First-principles data

BaCaCuO3 (C2/m), (100)-oriented surface, 12.4-Å-thick slab by HSE (remark: doubtful) => workfunction 1.90 eV
Cs2PoAt6 (Fm-3m) by optB88-vdW (remark: doubtful: it includes the strain energy of another functional's geometry) => formation enthalpy -0.99 eV atom⁻¹
Rb2CdF2Cl2 (I4/mmm), (100) surface, 11.4 Å film by HSE => electron affinity χ 1.94 eV
YPtAs (P6_3/mmc) by optPBE-vdW => electronic density of states near the Fermi level (within about 0.4 eV) 0.265 states/eV per atom
Lu5Sn3O (Fmmm), point defect V_O (q = 0), 36-atom simulation cell by HSE03 => electronic density of states near the Fermi level (within about 0.4 eV) 0.507 states/eV per atom
CoIn2O4 (Fd-3m) by r²SCAN => unit-cell edge length a 8.934 angstrom
Zr2C (dizirconium carbide) (R-3m) by r²SCAN => mean atomic volume 17.3 Å³ per atom
Cr4Al (I4/m), (110)-oriented surface, 18.1-Å-thick slab by DFT-LDA (remark: doubtful: it includes the strain energy of another functional's geometry) => surface energy γ 3.75 J/m2
NdH2O2Cl (P2_1/m) by PBEsol+SOC (remark: doubtful) => largest local magnetic moment (spin contribution) 2.783 μ_B, maximum absolute local orbital moment 1.889 μ_B
VZrCN (R-3m), (11-20)-oriented surface, 4.6-Å-thick slab by DFT-LDA => workfunction 3.92 eV
MgGeN2 (magnesium germanium nitride) (I-42d), (110)-oriented surface, 10.0-Å-thick slab by revTPSS => electron affinity χ 3.32 eV
Zr4Zn2In5 (P2/m) by rVV10 => theoretical band gap 0.00 eV